First-principles data

EV93 gives the As_Si defect in thortveitite (scandium disilicate) (1 out of 8) a M_tot per cell of 1 μB and a largest local magnetic moment (spin contribution) of 0.256 μB.
r2SCAN predicts that Zr substituting for La in KLaTi2O6 (Imm2) (1 in 4) (remark: doubtful) has a M_tot per cell of 0.479 μB and a largest local magnetic moment (spin contribution) of 0.055 μB.
PBEsol gives vanadium on the Zn site in ilmenite-type zinc metatitanate (12.5% V substitution) a M_tot per cell of 3 μB and a largest local magnetic moment (spin contribution) of 1.814 μB.
r2SCAN+D3(BJ) gives the neutral Vac_In defect (site 2 of 2) in CsYIn2Br6 (R3) (supercell size: 30 atoms) a M_tot per cell of 1 μB and a largest local magnetic moment (spin contribution) of 0.378 μB.
PBEsol gives the neutral Vac_Te defect (site 1 of 2) in CsCrTe2 (R3m) (supercell size: 28 atoms) a M_tot per cell of 23 μB and a largest local magnetic moment (spin contribution) of 3.465 μB.
LDA gives the Ge_Al defect in SrAl2As2 (R-3m) (1 out of 14) (remark: doubtful) a M_tot per cell of 0.000 μB and a largest local magnetic moment (spin contribution) of 0.000 μB.
r2SCAN+rVV10 predicts that the In_Sn defect in Sr2ZrSnO6 (P21/c) (1 out of 4) has a M_tot per cell of 1 μB and a largest local magnetic moment (spin contribution) of 0.134 μB.
PBEsol gives the neutral Ca_i defect in Ca3STe2 (P-3m1) (supercell size: 24 atoms) (remark: doubtful) a M_tot per cell of 0.191 μB and a largest local magnetic moment (spin contribution) of 0.027 μB.
vdW-DF2 predicts that the Si_Al defect in In2CrAlO6 (R3) (1 out of 4) (remark: doubtful: the moment doesn't fit the electron count, so bands are partly filled on this k-mesh) has a M_tot per cell of 12.48 μB and a largest local magnetic moment (spin contribution) of 2.875 μB.
PBEsol predicts that a neutral O vacancy (next to 1 Mo and 1 V) in TiV2MoO10 (P4) (28-atom cell) (remark: doubtful: the moment doesn't fit the electron count, so bands are partly filled on this k-mesh) has a M_tot per cell of 1.085 μB and a largest local magnetic moment (spin contribution) of 0.307 μB.
vdW-DF2 predicts that the As_Te defect in Cs2PdSeTe (Cm) (1 out of 7) has a M_tot per cell of 1 μB and a largest local magnetic moment (spin contribution) of 0.232 μB.
vdW-DF2 gives P substituting for O (5-fold site) in perovskite YTiO3 (Pnma) (1 in 24) a M_tot per cell of 7 μB and a largest local magnetic moment (spin contribution) of 0.836 μB.
N12 predicts that the P_Se defect (site 2 of 4) in InGa3Se4 (Pmm2) (1 out of 16) (remark: doubtful: the moment doesn't fit the electron count, so bands are partly filled on this k-mesh) has a M_tot per cell of 0.564 μB and a largest local magnetic moment (spin contribution) of 0.106 μB.
r2SCAN gives Ta substituting for Al in chalcopyrite AgAlSe2 (I-42d) (1 in 8) a M_tot per cell of 2 μB and a largest local magnetic moment (spin contribution) of 1.177 μB.
TM gives a neutral F interstitial in K4H2ClBr (P2/m) (32-atom cell) a M_tot per cell of 1 μB and a largest local magnetic moment (spin contribution) of 0.041 μB.
PBEsol gives the neutral Vac_F defect (site 3 of 3) in Mg2AgF5 (Cmcm) (supercell size: 48 atoms) (remark: doubtful: the moment doesn't fit the electron count, so bands are partly filled on this k-mesh) a M_tot per cell of 0.889 μB and a largest local magnetic moment (spin contribution) of 0.096 μB.